Calculations on a sheet of InSe with DFT-PBEsol yield an a of 4.018 Å, a unit-cell parameter b of 11.08 Å, a nearest-neighbor distance averaged over all atoms of 2.650 Å and a vertical distance between the top and bottom atoms of 3.373 Å.

Calculations on Cd<sub>4</sub>SeTe<sub>3</sub> [#215] with bond-order (force field) yield an atomic volume of 32 Å^3/atom.